{"compound": "alpha-Al₂O₃", "space_group": "No. 167", "system": "Ge–vacancy defect pair (Ge_{Al}–V_{O}), charge 0, spin 1/2, about C1 symmetry, nucleus: Al with 5 O at 1.85 to 1.97 Å, 2.91 Å from the atom with the most spin", "method": "r²SCAN on HSE06 geometries", "remark": "the sign means little, as η is near 1", "²⁷Al quadrupolar coupling constant [MHz]": 1.88}